clean Ir(111), Cl atom (in ClSi; bonded to Si) of reacted SiCl2 (split into ClSi (on Ir) and Cl (on Ir)), adsorbate coverage of 0.98 per nm² / r2SCAN ΔSCF on r2SCAN+rVV10 geometries (remark: not checked against measurements; other products may be lower) / Cl 2p3/2 binding energy shift relative to Cl bonded to Si in gas-phase SiCl₂ (work function of the adsorbate-free surface added): -1.47 eV / Cl 2p3/2 CLS in the initial-state approximation, relative to Cl bonded to Si in gas-phase SiCl₂, after addition of the adsorbate-free slab's work function: 0.78 eV / final-state term of ΔBE(Cl 2p3/2) vs. Cl bonded to Si in gas-phase SiCl₂, after adding the work function Φ of the adsorbate-free surface: -2.25 eV
clean Cu(111), Cl atom (in Cl3Si; bonded to Si, and to Cu of the surface) of reacted SiCl4 (split into Cl3Si (on Cu) and Cl (on Cu)), adsorbate coverage of 1.14 per nm² / RPBE ΔSCF on r2SCAN+rVV10 geometries (remark: not checked against measurements; other products may be lower) / Cl 2p3/2 binding energy shift relative to Cl bonded to Si in gas-phase SiCl₄ (work function of the adsorbate-free surface added): -3.03 eV
clean (110) surface of GaAs, Cl atom (in Cl3Si; bonded to Si; one of 3 alike) of reacted SiCl4 (split into Cl3Si (on As) and Cl (on Ga)), adsorbate coverage of 0.74 per nm² / HSE06 ΔSCF on r2SCAN+rVV10 geometries (remark: not checked against measurements; other products may be lower) / chemical shift ΔEb of the chlorine 2p3/2 binding energy relative to chlorine bonded to silicon in SiCl₄ vapour: -1.73 eV
NH₂/NH-terminated β-Si₃N₄(0001) with 6.0 NH₂ nm⁻² and 6.0 NH nm⁻², Cl atom (in ClH7HfN3Si; bonded to Si; accepting an H bond from N) of the adsorbed product of the step Hf-N-H* + SiH2Cl2 → Hf-N-SiH2Cl* + HCl (earlier: HfCl4 binds at N-H and loses Cl as HCl, then NH3 replaces the grafted group's Cl with NH2, releasing HCl (three times)), adsorbate coverage of 0.67 per nm² / PBEsol ΔSCF on r2SCAN+rVV10 geometries (remark: not checked against measurements; the product may have lower forms) / chemical shift ΔEb of the chlorine 2p3/2 binding energy relative to chlorine bonded to silicon in SiH₂Cl₂ vapour: -5.39 eV